Simulation summary

DFT-PBE predicts that In2Al2As2SbP (P1) has a calculated energy band gap of 0.3 eV. DFT-PBEsol gives NaCl-type mercuric sulfide (on the lattice of CdS) an elastic stiffness constant C<sub>44</sub> of 24.21 GPa, a ν<sub>H</sub> of 0.383, a longitudinal wave velocity of the polycrystalline aggregate of 3.713 km/s, a speed of sound (shear waves, polycrystal) of 1.618 km/s and a Debye temperature derived from elastic moduli of 201.8 K. When unstrained HgS (cinnabar, P3121) is measured, the longitudinal speed of sound is 2.4 km/s and the transverse speed of sound is 1.27 km/s. When unstrained HgS (phase not stated) is measured, the Debye temperature is 152 K (calorimetric, extrapolated to 0 K).